Simulation summary

RhNi6Ag (P4/mmm, no. 123), cell parameters taken from RhNi6Cu by optPBE-vdW => D(E) averaged from about 0.2 eV below to about 0.2 eV above EF 1.425 states/eV per atom, spin polarization P close to the Fermi level -44.14 %, largest local spin magnetic moment μ_spin 0.688 μB
Sr10N4SeS3 (P1, no. 1) by PBEsol => lowest ω_opt(Γ) (< 0 if imaginary) 48.43 1/cm
6H-SiC (P63mc), +2.25% shear strain between [1-100] and [11-20] by HSE06 => average nearest-neighbor distance 1.873 Å, shortest C nearest-neighbour distance 1.873 Å, first-shell C bond distance (max.) 1.890 Å
TiV5 (Cmmm, no. 65) by r2SCAN => atomic volume 13.9 Å3/atom
Ga2Al4P3As3 (Cm, no. 8) by PBEsol (remark: doubtful) => conduction-band effective mass 0.34 m0
vanadium(IV) sulfide (VS2) (P63mc, no. 186) by HSE06+D3(BJ) => D(E) averaged from about 0.2 eV below to about 0.2 eV above EF 0.428 states/eV per atom
AuSbTe (C2/c, no. 15) by HISS => conduction-band effective mass 0.59 m0
Re3FeCo4 (I4/mmm, no. 139) by LDA (remark: doubtful: it includes the strain energy of another functional's geometry) => E_form -0.03 eV atom⁻¹
Ti2FePtNi4Pd4 (P1) by PBEsol => total magnetic moment per atom 0.41 μ_B/atom
Ba5Hf4O13 (I4/mmm, no. 139) by PBEsol => atomic volume 14.9 Å3/atom
PbGeSi (P-3m1) by PBEsol => D(E) averaged from about 0.2 eV below to about 0.2 eV above EF 0.454 states/eV per atom
ordered Ba0.25Ca0.75Se (Cmmm, no. 65) by HSE06 => B0 47 GPa
Sc2Pd11AuIn2 (I4/mmm) by r2SCAN => D(E) averaged from about 0.4 eV below to about 0.4 eV above EF 0.568 states/eV per atom
CaSiP2O8 (C2/c, no. 15), uniaxially strained by -3.6% along [001], zero transverse strain by PBEsol => energy difference ΔE with respect to the unstrained lattice 8.280 meV per atom, uniaxial stress (tension positive) -6.445 GPa
RuRhP (F-43m, no. 216) by r2SCAN => D(E) averaged from about 0.2 eV below to about 0.2 eV above EF 0.932 states/eV per atom, average band velocity magnitude at EF 4.808 10⁵ m/s, G_VRH 71.34 GPa, Hill-averaged Young's modulus 195.7 GPa, elastic stiffness constant C11 493.1 GPa, elastic stiffness constant C12 133.2 GPa
Na2PtC6N6 (P-31m, no. 162), +1.5% (0001) biaxial strain by HSE06 => calculated band gap 7.27 eV
akimotoite (MgSiO3) (R-3), +3% biaxial strain in the (11-20) plane by HSE06 => calculated direct gap Eg,dir 7.590 eV, 50th-percentile optical transition energy 15.11 eV, energy difference ΔE with respect to the unstrained lattice 19.20 meV per atom, average in-plane normal stress (+ tensile, − compressive) 11.50 GPa [experiment: unstrained MgSiO3 (enstatite, Pbca): band gap 8.8 eV (300 K, normal-incidence specular reflectance)]
Mn6GaGe (P-6m2, no. 187) by r2SCAN => calculated band gap 0.00 eV
MnFeCo2Si2 (Pmc21, no. 26) by PBEsol => atomic volume 11.2 Å3/atom
LiNbPt2 (P4/mmm, no. 123) by PBEsol+DMFT => largest long-lived d-shell local moment in the paramagnetic state 0.146 μB, largest unscreened (instantaneous) d-shell local moment 1.720 μB, quasiparticle mass enhancement factor m*/mb 1.066
Y3VO6 (R3) by r2SCAN+D3(BJ)-ATM => E_form -3.50 eV atom⁻¹
In7P2As4Sb (R3m) by r2SCAN => E_form -0.34 eV atom⁻¹
CaYPd4Si2P2 (P4mm, no. 99) by SG4 => 589 nm reflectivity 46.43 %, optical constant n at 589 nm 2.693, absorption index k at 589 nm 2.544, optical constant n at 193 nm 1.889, absorption index k at 193 nm 1.765
InAlPAs (Pmm2, no. 25) by PBEsol (remark: without LO-TO splitting) => top zone-centre optical mode 399 1/cm
Mg4MnSe4Te (I-4, no. 82) by PBEsol+DMFT => largest long-lived d-shell local moment in the paramagnetic state 4.841 μB, largest unscreened (instantaneous) d-shell local moment 4.858 μB
Zn3PbHg2S6 (P1, no. 1) by HSE06 => E_form -0.60 eV atom⁻¹
La2Li3AlPb4 (P-4m2) by PET-OMat-S (machine-learned potential) => G_VRH 23.96 GPa, Hill-averaged Young's modulus 60.62 GPa, elastic stiffness constant C11 72.19 GPa, elastic stiffness constant C12 32.18 GPa, elastic stiffness constant C13 28.47 GPa, elastic stiffness constant C33 65.46 GPa
Fe6SnSi (P4/mmm) by MACE-MPA-0 (machine-learned potential) => G_VRH 66.33 GPa, Hill-averaged Young's modulus 177.3 GPa, elastic stiffness constant C11 294.9 GPa, elastic stiffness constant C12 83.32 GPa, elastic stiffness constant C13 164.0 GPa, elastic stiffness constant C33 217.9 GPa
MnAgIn2Te4 (I-42m, no. 121), biaxially strained by +3% in the (001) plane, cell otherwise fixed by HSEsol => largest local spin magnetic moment μ_spin 4.480 μB
C23H12F3NO6Se4 (P-1, no. 2) by r2SCAN+D3(BJ) (remark: doubtful: it includes the strain energy of another functional's geometry) => E_form -0.30 eV atom⁻¹
Rb2Ag2ZrSe4 (C222), at 1 GPa by PBEsol => harmonic average of the effective mass of holes over crystal directions 0.875 m0, 50th-percentile optical transition energy 4.723 eV
LiBSe2 (I-42d, no. 122), uniaxially strained by -1.5% along [001], zero transverse strain by HSE06 => calculated direct gap Eg,dir 2.741 eV, harmonic average of the effective mass of holes over crystal directions 0.368 m0, 50th-percentile optical transition energy 7.193 eV, energy difference ΔE with respect to the unstrained lattice 1.006 meV per atom, uniaxial stress (tension positive) -1.124 GPa